Calculated properties

Task: estimate the B3LYP-D4/C-PCM with no outer waters result for aqueous [CrCl6]³⁻ (octahedral, quartet).
Answer: interatomic distance between bonded chromium and chlorine atoms 2.422 Å